Simulation summary

- CoNiCu<sub>6</sub>(11-20) (space group P3m1, no. 156), 3.7 Å film: EAM (force field) surface energy 1.86 J/m2
- CaAg2In (space group Fm-3m), (110) surface, 7.3 Å film: PBEsol surface energy 0.77 J/m2